First-principles data

Calculations on the (110) surface plane of intermetallic FeCoNiAl (#99) (4.1 Å thick film) with DFT (PBEsol) yield a magnetization M of 1.05 μB per atom. With r2SCAN meta-GGA, we obtain for intermetallic Ta3Nb3Fe7 (#160) a magnetization M of 1.08 μB per atom. With r2SCAN+rVV10, we obtain for L10 PdNi a magnetization M of 0.60 μB per atom. With DFT (PBEsol), we obtain for the (001) surface plane of NaCl-type HoN (4.8 Å thick film) a magnetization M of 2.00 μB per atom.